With DFT-PBE, we obtain for InGaNSb in R3m (remark: doubtful) an average vF of 4.449 10⁵ m/s.